DFT results

Au$_{2}$CsK$_{2}$RbSb$_{2}$ [Pm] | DFT-PBEsol (remark: doubtful) | mean electronic dielectric constant ε$_{∞}$ 7.700 | mean long-wavelength refractive index 2.775
Ba2BiSbO2Te3 [Cm] | r2SCAN+D3(BJ) (remark: doubtful) | mean electronic dielectric constant ε$_{∞}$ 11.08 | mean long-wavelength refractive index 3.328
Al$_{2}$As$_{3}$In$_{3}$P$_{2}$ [R3m] | EV93 (remark: doubtful) | mean electronic dielectric constant ε$_{∞}$ 9.586 | mean long-wavelength refractive index 3.096
ClIK [Cm] | AM05 | mean electronic dielectric constant ε$_{∞}$ 3.265 | mean long-wavelength refractive index 1.807